Simulation summary

Task: estimate the B2GP-PLYP-D3(BJ)//ωB97X-D3(BJ) result for gaseous WClBr (name: bromochlorotungsten) (remark: the singlet is spin-contaminated, so the true gap may differ much; a ground state's spin is unsure).
Answer: ΔE_elec(singlet − quintet) 0.48 eV

Task: estimate the harmonic transition-state theory on r²SCAN+rVV10//rev-vdW-DF2 result for CCHCC* → CHC* + C2* on W(110) (remark: the same calculation in rev-vdW-DF2 missed its lab check on barriers).
Answer: log10 of the forward rate coefficient in s⁻¹ at 200 °C 11.5, log10 of the forward rate coefficient in s⁻¹ at 300 °C 11.7, log10 of the forward rate coefficient in s⁻¹ at 400 °C 11.9 and log10 of the reverse rate constant in s⁻¹ at 300 °C, per site at unit coverages -2.5

Task: estimate the B2GP-PLYP-D3(BJ)//ωB97X-D3(BJ) result for gaseous (CH2SiH2)2 (name: 1,3-disilacyclobutane).
Answer: IE_v 9.77 eV and adiabatic ionisation potential (AIP) 9.11 eV

Q: What does a mean-field microkinetic model on r²SCAN+rVV10//rev-vdW-DF2 (worse than guessing on published processes) give for the three-pulse thermal ALD process for WSi2 with W(CO)6 first, SiCl4 second and H2 third on Si-terminated tetragonal WSi2(112) (doses: 10 Pa for 2 s then 100 Pa for 10 s then 100 Pa for 10 s, with 5 s purges) (remark: this model missed its lab check; growth from the precursor alone may be false; the model has no sink for the precursor's carbon, so any that stays limits growth; no growth of WSi2, with solid SiC favoured; that may be false, as this functional puts deposition too far uphill)?
A: The net GPC (Si, 200 °C) is 0.00 atoms/nm² and the net GPC (W, 200 °C) is 0.00 atoms/nm².

Q: What does scalar-relativistic r²SCAN give for an isolated pair of neutral Rh and Au atoms (lowest electronic state found)?
A: The HOMO level at 0.4 Å separation is -4.30 eV, the HOMO level at 0.45 Å separation is -4.08 eV, the HOMO level at 0.5 Å separation is -4.86 eV, the HOMO level at 0.6 Å separation is -5.67 eV, the HOMO level at 0.7 Å separation is -5.40 eV and the HOMO level at 0.8 Å separation is -5.24 eV.

Task: estimate the r²SCAN+rVV10 result for α-In2Se3-like monolayer In2S3 (lowest form kept from a search in a 1×2 cell, on the polar form's lattice, space group Pc) (remark: not checked against measurements; only roughly relaxed, and may have returned to the polar or another known form).
Answer: energy measured from that of the polar configuration -33.00 meV per 5-atom cell, magnitude of the electrostatic potential step across it 0.07 V and geometric thickness (between the outermost planes of atomic centers) 6.00 Å

Q: What does DD-r²SCAN give for a N atom occupying an O lattice site (N_O) in cubic scandium oxide (most stable geometry for each charge state) (remark: not checked against measurements)?
A: The relaxation volume of the defect with charge 0 is 2.4 Å^3.

Task: estimate the scalar-relativistic r²SCAN result for the Mn–I pair (neutral atoms, isolated) (lowest electronic state found, classical scattering, repulsive part of the potential, I projectile on a stationary Mn target, lab-frame energy) (remark: not checked against measurements).
Answer: S_n(E = 331 eV) 642 eV Å², S_n(E = 993 eV) 1190 eV Å², S_n(E = 3310 eV) 2090 eV Å² and S_n(E = 9930 eV) 3300 eV Å²

Task: estimate the LAK on r²SCAN geometries result for an O atom (bonded to 3 In and 1 Ga; 3.82 Å from the defect) at interstitial H (charge +1; as a hydroxyl; nearest metals Zn at 2.5 Å, Zn at 2.6 Å, In at 2.7 Å, Zn at 2.9 Å and Zn at 3.0 Å) in amorphous phase of InGaZnO4 (3 K/ps quench) (remark: such values missed their lab check; a learned potential made the glass; the sign means little, as η is near 1).
Answer: NQCC C_Q for ¹⁷O -2.12 MHz

Q: What does BEEF-vdW on rescaled rev-vdW-DF2 geometries give for a single indium solute atom on a substitutional site 4.3 Å below the (111) surface of rhodium (remark: the same calculation in rev-vdW-DF2 missed its lab check on pure metals)?
A: The substitution energy E_sub with InH3 gas minus 3/2 H2 as the In reservoir and solid Rh as the Rh reservoir is -2.17 eV.

Task: estimate the HSE06 result for nitrogen incorporated in place of oxygen in an amorphous oxide of In, Ga and Zn in the atomic ratio 1:1:2 (mean across sites) (remark: a learned potential made the glass; not checked against measurements, and a related check on crystals missed; a single hole may be bound too weakly).
Answer: effective U parameter (correlation energy) 0.03 eV

Q: What does r²SCAN+rVV10 give for the band of the scissor of NH2 bonded to Si (one mode per cell) at the reacting site before the step N-H* + SiMe3(NMe2) → N-SiMe3* + HNMe2 on α-cristobalite SiO2(101) with 4.9 NH2 per nm² (1.6 nm² cell) (remark: not checked against measurements; one of several forms of this termination)?
A: The IR intensity per cell from the dynamic dipole normal to the surface is 35 km/mol.

Task: estimate the PBEsol on r²SCAN geometries result for an interstitial Sb solute atom in organically modified silicate glass (SiCOH) with two methyl groups to every three Si (charge q = -1, E_F − E_VBM = E_g/2, mean of the per-cell minimum-energy sites) (remark: not checked against measurements; the glass is a bond-switching model).
Answer: solution energy with bulk antimony as the reference state 3.68 eV and formation energy with μ_Sb set to the energy of an isolated Sb atom 0.58 eV

Q: What does r²SCAN+rVV10 give for RuCpEt(CO)2 adsorbed on TiN(111), with a full layer of O in the places of the next N, and H on one O in three (molecularly adsorbed at 1.08 per nm²) (remark: not checked against measurements; an idealized termination)?
A: The adsorption energy E_ads (negative = exothermic) is -0.97 eV.

Q: What does HSE06 give for a Si dangling bond (backed by three Si) near the interface of HfO2/nitrided SiO2 on Si(001) (interface 4 (lower Si(001) face in contact with SiO2), 0.5 Å into the Si) (remark: one site in one model; this method failed its lab check)?
A: The spacing of the (q/q−1) and (q+1/q) charge transition levels, U_eff = ε(q/q−1) − ε(q+1/q), at q = 0 is 0.91 eV.

Q: What does HSE06 on r²SCAN+rVV10 geometries give for polar orthorhombic (Pca21) HfO2 with Mg on 3.12% of the cation sites and compensating vacancies on 1.56% of the O sites ((001) film, 0% biaxial strain, Hf31MgO63 SQS cell, homogeneous polarization switching via the tetragonal phase) (remark: the tetragonal structure is distorted)?
A: The calculated band-gap energy (at the transition state) is 5.91 eV.

Q: What does LAK give for O_i in an m-HfO2(001) stack with TaC(001) electrodes on both sides (at interface 1, 2.6 Å away from the last atomic plane of the electrode, 7.5×10¹³ cm⁻²) (remark: one site in one model; the defect moves or rebonds away from this site)?
A: The defect-to-electrode electron transfer (Bader charge analysis) is -0.94 and the Bader charge of the O atom is -1.29 e.

Q: What does LDA give for wurtzite-type Ga0.75Sc0.25N with yttrium substituted on 2.08% of the cation sites (fully relaxed, single Ga35Sc12YN48 SQS) (remark: not checked against measurements)?
A: The stiffened longitudinal acoustic velocity along c is 7.16 km s⁻¹.

Q: What does HSE06 on r²SCAN geometries (VASP) give for Al on B's site at the coherent twin boundary on (111) in boron arsenide (F-43m, #216) (rotation twin boundary, defect charge 0, with respect to the same defect in the bulk) (remark: not checked against measurements)?
A: The site energy at 1.1 Å from the fault center toward the anion face (hexagonal stacking) is -0.074 eV and the E_site at d = 1.7 Å from the fault center (cation-face side, cubic layer) is -0.072 eV.

Task: estimate the RPBE on rescaled r²SCAN geometries result for a free-standing 0.84 nm thick (10-10) film of molybdenum phosphide (P-6m2, #187) (6 atomic planes, different top and bottom terminations (top: P), ordered array of 9.7 H adatoms per nm² on the upper surface) (remark: not checked against measurements).
Answer: adsorption energy per H atom relative to ½ H2 (negative = bound, no ZPE) -0.20 eV

Task: estimate the B2GP-PLYP-D3(BJ)//ωB97X-D3(BJ) result for the gas-phase dissociation C6F12O → CF3CF2C(O)C(CF3)2 + F (parent molecule: perfluoro(2-methyl-3-pentanone)) (remark: not checked against measurements).
Answer: dissociation energy at 0 K 4.37 eV

Task: estimate the r²SCAN on HSE06 geometries result for a N antisite on the Si site (N_Si) in β-silicon nitride (charge -2, spin 1/2, about C1 symmetry, nucleus: Si with 4 N at 1.71 to 1.74 Å, 2.52 Å from the atom with the most spin) (remark: the isotropic part lacks core polarization).
Answer: isotropic part of the ²⁹Si hyperfine tensor -52.4 MHz and ²⁹Si dipolar hyperfine coupling T (A∥ = a_iso + 2T) -3.49 MHz

Q: What does HSE06 give for a P atom occupying a F lattice site (P_F) in rhombohedral yttrium oxyfluoride (remark: a charge may not be stable; the host's gap may be too narrow)?
A: The (0/-1) CTL above the VBM is 4.12 eV, the (0/-1) CTL below the CBM is 2.51 eV, the (-1/-2) CTL above the VBM is 4.17 eV and the (-1/-2) CTL below the CBM is 2.46 eV.

Q: What does dielectric-dependent range-separated hybrid r²SCAN give for C on S's site in free-standing monolayer 1T-ZrS2 (remark: the same atoms are lower as another defect; such values missed their lab check)?
A: The (+2/0) CTL above the VBM is 1.25 eV, the (+2/0) CTL below the CBM is 1.61 eV, the position of the +2/0 defect transition level relative to E_vac is -6.26 eV, the (0/-2) CTL above the VBM is 1.63 eV, the (0/-2) CTL below the CBM is 1.23 eV and the position of the 0/-2 defect transition level relative to E_vac is -5.88 eV.

Q: What does rev-vdW-DF2 give for O in place of one Ni atom 4.2 Å below the Al/Ni-terminated NiAl(110) surface (O relaxes off the site) (remark: this method missed its lab check on pure metals)?
A: The substitution energy with O referenced to gas-phase H2O minus H2 and Ni to ferromagnetic bulk Ni is 1.08 eV.

Q: What does r2SCAN give for interstitial H atom in the vicinity of the a-Al2O3/a-InGa3Zn2O8 interface (within amorphous InGa3Zn2O8, 1.5 Å off interface 2, attached to 1 O in charge state q = +1, to 1 Al and 1 Zn in charge state q = -1) (remark: one site in one model; one charge is only metastable; the same calculation in HSE06 missed its lab check)?
A: The (+1/-1) charge transition level above the a-InGa3Zn2O8 VBM is 2.71 eV.

Q: What does rev-vdW-DF2 give for MoOCl4(ads) → MoCl4(ads) + O(ads) on MoSi2(112) (tetragonal, Si termination, Mo precoverage 19.4 nm⁻²) (1.24 nm² of surface per periodic cell) (remark: this method missed its lab check on clean surfaces' barriers; the surface itself rearranges; the layer rearranges into a lower form than its reference; an adsorbed state may be short-lived; it may split as it lands; the barrier may be far too high, as the path may not begin at the reactant's lowest pose; only an estimate, as no saddle converged)?
A: The energy barrier for the surface reaction from the adsorbed initial state is 0.38 eV.

Q: What does rev-vdW-DF2//r²SCAN+rVV10 give for the reaction 1/2 H2(g) → H(surface) on initially unpassivated aluminum (111) surface with hydrogen adsorbed to an areal density of 3.6 atoms/nm² (simulation cell with a 0.83 nm² cross-section parallel to the surface) (remark: r2SCAN+rVV10 missed its lab check)?
A: The coverage-averaged reaction energy, 0 → this coverage is 0.25 eV and the ΔE_r averaged over the coverage interval starting at 1.2 nm⁻² and ending at this coverage is 0.26 eV.

Task: estimate the ωB97M-V//ωB97X-D3(BJ) result for dissociative ionization of gas-phase AlH2F by electron impact to give AlHF⁺ + H + 2e⁻ (remark: not checked against measurements).
Answer: thermochemical threshold at 0 K 11.26 eV

Q: What does r²SCAN+rVV10 give for an antiparallel bilayer of WSi2N4 on MoSi2N4 with its upper layer shifted 5/12 of the cell's long diagonal from AbBcBbA AcCbCcA stacking (sites lettered from the bottom, anions in capitals, strained to a common lattice, AbBcBbA BaAcAaB is at 1/3) (remark: not checked against measurements)?
A: The energy relative to AbBcBbA BaAcAaB stacking is 14.12 meV per unit cell, the spacing of the atomic planes bounding the van der Waals gap is 2.974 Å and the electrostatic potential jump from the vacuum below to the vacuum above is 0.8 mV.

Q: What does DD-PBE0 on r²SCAN geometries give for an extra Au atom in hydrogenated amorphous silicon, with 10% H (charge 0, mean over cells' lowest sites) (remark: not checked against measurements; a learned potential made the glass; charge or spin leaves the guest in some cells; the glass settled further in some cells)?
A: The formation energy with μ_Au set to the energy of an isolated Au atom is -3.03 eV.

Q: What does PBE0-D3(BJ)//ωB97X-D3(BJ) give for gaseous Ru(EtCp)Et (name: ethyl(ethylcyclopentadienyl)ruthenium) (remark: not checked against measurements)?
A: The IE_v is 6.62 eV, the adiabatic ionisation potential (AIP) is 6.30 eV, the EA_vert is 0.12 eV, the electron affinity (adiabatic) is 0.40 eV and the negative-ion vertical detachment energy is 0.59 eV.